At the DFT (PBE) level, Na₂LiBi₃S₆ (C2/m, No. 12) (remark: doubtful: the cell and its end members may not have kept one structure) shows an energy of mixing ΔE_mix (reference states: NaBiS₂ and LiBiS₂, both in space group R3̄m) of 6.829 meV/atom.